First-principles data

cubic K2NaAgF6 (space group Fm-3m) | hybrid DFT (HSE06) | calculated band gap E_g 2.86 eV
Ba3SrO4 (space group Pm-3m) | GW (G0W0@r2SCAN) | calculated band gap E_g 4.05 eV
cubic K2Pt (space group Fm-3m) | DFT (r2SCAN) | calculated band gap E_g 1.57 eV
trigonal Cs3SrCu2Br9 (space group P-3m1) | hybrid DFT (HSE06) | calculated band gap E_g 0.64 eV
NbMnIr2 (space group P4/mmm) | DFT (r2SCAN) | calculated band gap E_g 0.00 eV
monoclinic NaTmBr4 (space group P2/m) | hybrid DFT (HSE06) (remark: 4f levels left out) | calculated band gap E_g 4.54 eV
monoclinic Ca3Pt2P4 (space group C2/m) | DFT (r2SCAN) | calculated band gap E_g 0.00 eV
orthorhombic CuRh3O6 (space group Cmmm) | hybrid DFT (HSE06) | calculated band gap E_g 0.00 eV